Calculated properties

We ran r2SCAN meta-GGA on P42/nmc Hf₀.₅Zr₀.₅O₂ containing 3.12 cation% Y, 3.12 cation% Sc and compensating vacancies on 1.56% of O sites (stress-free, one quasi-random Hf15Zr15YScO63 cell) (remark: not checked against measurements; the tetragonal cell is distorted, and is tetragonal only on average) and found that its average high-frequency dielectric constant ε_∞ is 4.80.
When the Y-O cleavage reaction in the wet etch of Y silicate by aqueous OH⁻ (model cluster Y(OH)₂(H₂O)-OSi(OH)₃) (3 further explicit waters, etchant at 1 mol/L, hydrolysis) is calculated with ωB97M-V/SMD//B3LYP-D4 (remark: this method missed its lab check; the metal has fewer neighbors than in many solids, so may react far more easily than its film; the metal may hold too few waters; ωB97M-V's barriers on metals are below measured ones; forms with a further bridge, which can be much lower, were left out), the contribution of the gas-phase electronic energy to Δ‡G at T = 25 °C is 25.7 kJ/mol, the continuum solvation contribution to the Gibbs energy of activation at 25 °C is 10.8 kJ/mol, the zero-point energy contribution to the Gibbs free energy of activation at 25 °C is -2.1 kJ/mol, the thermal correction to ΔH‡ at 25 °C (ZPE not included) is -4.1 kJ/mol and the −TΔS‡ at 25 °C is 6.8 kJ/mol.
We ran LAK on r2SCAN geometries on an O atom (bonded to 3 In and 1 Zn; 3.48 Å from the defect) at an O vacancy holding one H (charge -1; as H on metal; the missing O was bonded to 3 In and 1 Ga; nearest metals In at 1.6 Å, In at 1.8 Å, In at 2.2 Å, Zn at 3.5 Å and Ga at 3.6 Å) in a-InGaZnO₄ (remark: such values missed their lab check; a learned potential made the glass; metals trap two of the electrons, and in HSE06 such forms are almost never as stable as charge +1) and found that its electric quadrupole coupling constant C_Q of the O-17 nucleus is 1.73 MHz.
We ran PBE0-D3(BJ)//ωB97X-D3(BJ) on e + NF₂Cl → Cl + NF₂+ + 2e (dissociative ionization, gas phase) (remark: not checked against measurements) and found that its 0 K thermochemical threshold energy is 13.12 eV.
When an O atom (bonded to 1 In and 3 Zn at 1.92 to 2.20 Å) (the higher in coupling of 2 such) in non-crystalline In-Zn oxide of metal composition In:Zn = 1:3 (defect-free, quenched sample 3) is calculated with LAK on r2SCAN geometries (remark: such values missed their lab check; a learned potential made the glass), the electric quadrupole coupling constant C_Q of the O-17 nucleus is 2.51 MHz.
When the reaction [Zn(NH₃)(H₂O)₅]²⁺ ⇌ [Zn(NH₃)(OH)(H₂O)₄]⁺ + H⁺ in aqueous solution is calculated with ωB97M-V/SMD//B3LYP-D4 with 12 explicit outer waters (remark: this method missed its lab check; the method's mean absolute error on like measurements is 1.6 log units), the pK_a at 25 °C is 8.7 and the standard reaction Gibbs energy at 25 °C is 49.9 kJ/mol.
We ran binary-encounter-Bethe (BEB) theory on Hartree-Fock orbitals with an ωB97M-V threshold on gaseous ZnEt2(NHMe2) (name: (dimethylamine)diethylzinc) (remark: not checked against measurements) and found that its electron-impact ionization rate constant (Maxwellian EEDF, T_e = 2 eV) is 7.3e-16 m³/s, its electron-impact ionization rate constant (Maxwellian EEDF, T_e = 3 eV) is 4.9e-15 m³/s, its electron-impact ionization rate constant (Maxwellian EEDF, T_e = 5 eV) is 3e-14 m³/s and its electron-impact ionization rate constant (Maxwellian EEDF, T_e = 10 eV) is 1.5e-13 m³/s.
When the reaction [C5HF6O2]* + Hf(NMe2)4 → NMe2* + [C5HF6O2]Hf(NMe2)3* (Hf(NMe2)4 = tetrakis(dimethylamido)hafnium) at a full inhibitor layer of hexafluoroacetylacetone (enol) (bound by Hhfac → C5HO2F6* + ½ H2; 2.7 per nm²) on clean copper (111) surface (1.48 nm² cell) is calculated with r2SCAN+rVV10 (remark: not checked against measurements; a surface atom is drawn up, over an unknown barrier), the ΔE_rxn (separated reactants → adsorbed products) is 0.15 eV.